DFT results

Q: What does DFT (PBEsol) give for the (001) surface of YAu3 (Pmmn) (10.2 Å film)?
A: The density of states within about 0.2 eV of the Fermi energy is 0.432 states/eV per atom.

Task: estimate the DFT (r2SCAN) result for the (010) surface plane of CdLiRbS2 (C2/m, No. 12) (6.3 Å thick layer).
Answer: valence band maximum below the vacuum level 4.51 eV

Task: estimate the AM05 result for substitutional germanium on the arsenic site in AsBaFMg (P4/nmm, No. 129) (1 out of 8) (remark: doubtful: it includes the strain energy of another functional's geometry).
Answer: energy of substitution 2.02 eV

Q: What does OFR2 give for substitutional antimony on the arsenic site (site 2 of 3) in As7Ga6In (R3, No. 146) (1 out of 14) (remark: doubtful: it includes the strain energy of another functional's geometry)?
A: The energy of substitution is 0.62 eV.

Task: estimate the DFT (r2SCAN) result for substitutional chlorine on the oxygen site (2-fold site) in CdNaO4V (Cmcm, No. 63) (1 out of 16).
Answer: total spin magnetic moment of the cell 1 μ_B

Q: What does hybrid DFT (HSE06) give for substitutional lanthanum on the yttrium site in AuIn8Y2 (Cmmm, No. 65) (1 out of 6)?
A: The density of states within about 0.4 eV of the Fermi energy is 0.348 states/eV per atom.

Q: What does hybrid DFT (HSE06) give for a neutral magnesium vacancy (site 2 of 2) in ordered Mg0.5Zn0.5O (C222, No. 21) (24-site supercell)?
A: The computed largest energy gap near the Fermi level is 1.554 eV, the computed highest occupied to lowest unoccupied eigenvalue gap is 1.405 eV, the total spin magnetic moment of the cell is 2 μ_B and the maximum local spin moment is 0.478 μ_B.
In the lab, Mg0.5Zn0.5O (alloy) shows a band gap of 4.5 eV (film, metastable solid solution).

Task: estimate the hybrid DFT (HSE06) result for GSO (gadolinium oxyorthosilicate).
Answer: computed largest energy gap near the Fermi level 6.372 eV, computed highest occupied to lowest unoccupied eigenvalue gap 6.372 eV and maximum local spin moment 6.936 μ_B
Experimentally, Gd2SiO5 (P21/c) has a band gap of 5.95 eV (monoclinic, single crystal).

Q: What does PET-OMat-S (machine-learned potential) give for P3Sc4Te (P6_3/mmc, No. 194)?
A: The C44 is 67.63 GPa and the Hill-averaged Poisson ratio is 0.234.

Task: estimate the r²SCAN+SOC result for the (10-10) surface plane of N3Sc2Zr (P-3m1, No. 164) (11.0 Å thick layer).
Answer: vacuum work function 3.95 eV

Q: What does rVV10 give for an ultrathin sheet of ordered GaSe0.5S0.5 (P-3m1, No. 164) (layer count 3) (remark: doubtful)?
A: The valence band maximum below the vacuum level is 5.54 eV.

Q: What does MACE-MPA-0 (machine-learned potential) give for Al2As2Ga3Sb3 (I-4m2, No. 119)?
A: The C44 is 38.34 GPa, the Hill-averaged Poisson ratio is 0.282, the empirically estimated Vickers hardness is 4.170 GPa, the longitudinal wave speed cL in a polycrystal is 4.370 km/s, the polycrystalline transverse sound velocity is 2.410 km/s and the Debye temperature ΘD from the average sound velocity is 265.9 K.